DFT results

| crystal | space group | case | theory | remark | result |
|---|---|---|---|---|---|
| MgPdTi | P4/nmm | neutral antisite palladium on the titanium sublattice (PdTi), supercell of 54 atoms | HSE03 | - | density of states N(E) averaged over approximately E_F ± 0.4 eV 0.446 states/eV per atom |
| CaNb2Ru3 | P4/mmm | iridium substituting for ruthenium (IrRu) (14-fold site), substituted fraction x = 1/12 | MS-B86bl | - | density of states N(E) averaged over approximately E_F ± 0.4 eV 0.774 states/eV per atom |
| CMgNiRh2 | P4/mmm | - | DFT (LDA) | - | density of states N(E) averaged over approximately E_F ± 0.4 eV 0.417 states/eV per atom |
| AuSbTl | Pna21 | indium substituting for thallium (InTl) (site 2 of 2), substituted fraction x = 1/8 | hybrid DFT (HSE06) | - | density of states N(E) averaged over approximately E_F ± 0.4 eV 0.226 states/eV per atom |
| BaGa6Pd | P4/mmm | copper substituting for palladium (CuPd), substituted fraction x = 1/4 | rev-vdW-DF2 | - | density of states N(E) averaged over approximately E_F ± 0.4 eV 0.315 states/eV per atom |
| Ba2O13Zr6 | C2/m | - | r2SCAN+rVV10 | - | density of states N(E) averaged over approximately E_F ± 0.4 eV 0.161 states/eV per atom |
| Mg2Pt9Ru | P4/mmm | iridium substituting for platinum (IrPt) (site 3 of 4), substituted fraction x = 1/18 | HSE12 | - | density of states N(E) averaged over approximately E_F ± 0.4 eV 0.502 states/eV per atom |
| CuPd2Y3 | P-3m1 | silver substituting for palladium (AgPd) (site 3 of 3), substituted fraction x = 1/12 | DFT (r2SCAN) | - | density of states N(E) averaged over approximately E_F ± 0.4 eV 0.629 states/eV per atom |
| MoNbS8W2 | Pmm2 | neutral tungsten vacancy (VW) (site 1 of 2), supercell of 24 atoms | rSCAN | - | density of states N(E) averaged over approximately E_F ± 0.4 eV 0.532 states/eV per atom |
| AsCaCu | P-6m2 | - | TASK | - | density of states N(E) averaged over approximately E_F ± 0.4 eV 0.161 states/eV per atom |
| Fe2Ni4Pt3 | C2/m | - | hybrid DFT (HSE06) | - | density of states N(E) averaged over approximately E_F ± 0.4 eV 0.350 states/eV per atom; spin polarization near the Fermi level -39.02 %; maximum site-projected spin moment 3.587 μ_B |
| Al7Cu2Sc3 | C2/m | neutral aluminum vacancy (VAl) (6-fold site), supercell of 36 atoms | DFT (r2SCAN) | - | density of states N(E) averaged over approximately E_F ± 0.4 eV 0.447 states/eV per atom |
| Ag7Al3 | Pm | - | r2SCAN+SOC | doubtful | density of states N(E) averaged over approximately E_F ± 0.4 eV 0.239 states/eV per atom |
| AlCuNiZn | P4mm | - | mBEEF | - | density of states N(E) averaged over approximately E_F ± 0.4 eV 0.336 states/eV per atom |
| Ge2Si2TaTi3 | Pmm2 | zirconium substituting for tantalum (ZrTa), substituted fraction x = 1/4 | DFT (LDA) | - | density of states N(E) averaged over approximately E_F ± 0.4 eV 0.606 states/eV per atom |
| AgMg6Rh | C2/m | zinc substituting for magnesium (ZnMg) (13-fold site), substituted fraction x = 1/24 | DFT (r2SCAN) | - | density of states N(E) averaged over approximately E_F ± 0.4 eV 0.327 states/eV per atom |